compound & space group & system & theory & remark & result \\
\hline
bixbyite In2O3 & Ia-3 & Zr on In's site next to a vacancy of In, charge -1, spin 1/2, on the In site with 6 O at a mean 2.18 Å and the In site with 6 O at a mean 2.19 Å, about C1 symmetry, nucleus: In with 6 O at 2.06 to 2.30 Å, 2.3 Å from the atom with the most spin & HSE & this charge is never the stable one & ¹¹⁵In nuclear quadrupole coupling constant 119 MHz; quadrupole asymmetry parameter 0.68; net unpaired spin inside the atomic Voronoi polyhedron -0.006 electrons; s-projected spin magnetization within the atom's PAW sphere -0.006 electrons; atomic p spin population ρp (PAW sphere) -0.006 electrons; d contribution to the site's PAW-sphere spin magnetisation 0.002 electrons \\
indium gallium zinc oxide & P2/m & vacancy on the O sublattice, Ga and Zn ordered in rows, charge +1, spin 1/2, on the O site with 3 In and 1 Zn at a mean 2.12 Å, about Cs symmetry, nucleus: In with 5 O at 2.12 to 2.22 Å, 3.42 Å from the atom with the most spin, mean of 2 alike & DD-PBE0 on HSE06 geometries & this charge is never the stable one & ¹¹⁵In nuclear quadrupole coupling constant 222 MHz; net unpaired spin inside the atomic Voronoi polyhedron 0.129 electrons \\